At the HSE06 level, SnAs₂O₆ (P3̄1m) shows a heat of formation of -1.2 eV per atom.